Calculated properties

formula; space group; case; functional; result; lab value
Ba₄Hf₃PoO₁₂; I4/m; temperature: 300, carriers: holes, doping: 19; AMSET in r2SCAN with spin-orbit coupling; "AMSET-calculated hole mobility μ_h at 300 K 40 cm²/(V s); AMSET thermopower at 300 K for 10¹⁹ cm⁻³ hole doping 312 μV/K; p-type PF_max (AMSET, 300 K) 20.7 μW/(cm K²)"; -
2H-LiNbS2; P63/mmc; temperature: 300, bands: hse06, carriers: holes, doping: 19; AMSET (r2SCAN's bands fitted to HSE06's, with spin-orbit coupling); "AMSET-calculated hole mobility μ_h at 300 K 299 cm²/(V s); μ_h (AMSET, 300 K, second-best axis) 312 cm²/(V s); fraction of hole scattering due to polar phonons in the pure crystal at 300 K 93 %; polar optical phonon scattering rate of holes in the pure crystal at 300 K 10.3 per ps; μ_p from AMSET at 300 K and 10¹⁹ holes/cm³ 142 cm²/(V s); σ (p = 10¹⁹ cm⁻³, 300 K, AMSET) 228 S/cm"; -
BeICl; Cmmm; temperature: 300, bands: hse06, carriers: holes, doping: 19; AMSET (r2SCAN's bands fitted to HSE06's, with spin-orbit coupling); "AMSET-calculated hole mobility μ_h at 300 K 23 cm²/(V s); μ_h (AMSET, 300 K, second-best axis) 19 cm²/(V s); fraction of hole scattering due to polar phonons in the pure crystal at 300 K 60 %; polar optical phonon scattering rate of holes in the pure crystal at 300 K 32.7 per ps; μ_p from AMSET at 300 K and 10¹⁹ holes/cm³ 8 cm²/(V s); σ (p = 10¹⁹ cm⁻³, 300 K, AMSET) 12 S/cm"; -
SrCu2O2; I41/amd; temperature: 300, bands: hse06, carriers: holes, doping: 19; AMSET (r2SCAN's bands fitted to HSE06's, with spin-orbit coupling); "AMSET-calculated hole mobility μ_h at 300 K 2 cm²/(V s); μ_h (AMSET, 300 K, second-best axis) 2 cm²/(V s); fraction of hole scattering due to polar phonons in the pure crystal at 300 K 98 %; polar optical phonon scattering rate of holes in the pure crystal at 300 K 270.1 per ps; μ_p from AMSET at 300 K and 10¹⁹ holes/cm³ 2 cm²/(V s); σ (p = 10¹⁹ cm⁻³, 300 K, AMSET) 3 S/cm"; hole mobility = 0.46 cm²/(V s) (p-type, activated transport)
KAgCl₂; P4/mmm; temperature: 300, carriers: holes, doping: 19; AMSET in r2SCAN with spin-orbit coupling; "AMSET-calculated hole mobility μ_h at 300 K 9 cm²/(V s); AMSET thermopower at 300 K for 10¹⁹ cm⁻³ hole doping 352 μV/K; p-type PF_max (AMSET, 300 K) 10.5 μW/(cm K²)"; -
CaGa₂N₂; R3̄m; temperature: 300, carriers: holes, doping: 18; AMSET in r2SCAN; "AMSET-calculated hole mobility μ_h at 300 K 303 cm²/(V s); AMSET p-type Seebeck coefficient S at 10¹⁸ cm⁻³ and 300 K 405 μV/K; p-type PF_max (AMSET, 300 K) 11.3 μW/(cm K²)"; -
Al₄O₂(BO₄)(BO₃); Cmc2₁; temperature: 300, bands: hse06, carriers: holes, doping: 19; AMSET (r2SCAN's bands fitted to HSE06's, with spin-orbit coupling); "AMSET-calculated hole mobility μ_h at 300 K 7 cm²/(V s); μ_h (AMSET, 300 K, second-best axis) 6 cm²/(V s); fraction of hole scattering due to polar phonons in the pure crystal at 300 K 82 %; polar optical phonon scattering rate of holes in the pure crystal at 300 K 49.2 per ps; μ_p from AMSET at 300 K and 10¹⁹ holes/cm³ 4 cm²/(V s); σ (p = 10¹⁹ cm⁻³, 300 K, AMSET) 6 S/cm"; -
ordered Mg₀.₅Hg₀.₅O; P6₃/mmc; temperature: 300, bands: hse06, carriers: holes, doping: 19; AMSET (r2SCAN's bands fitted to HSE06's, with spin-orbit coupling); "AMSET-calculated hole mobility μ_h at 300 K 18 cm²/(V s); μ_h (AMSET, 300 K, second-best axis) 12 cm²/(V s); fraction of hole scattering due to polar phonons in the pure crystal at 300 K 94 %; polar optical phonon scattering rate of holes in the pure crystal at 300 K 40.7 per ps; μ_p from AMSET at 300 K and 10¹⁹ holes/cm³ 10 cm²/(V s); σ (p = 10¹⁹ cm⁻³, 300 K, AMSET) 17 S/cm"; -